Computed values

CuAuO2 (space group R-3m, No. 166) / PBEsol (remark: doubtful) / average nearest-neighbor distance at the 6-coordinate Au site: 2.211 Å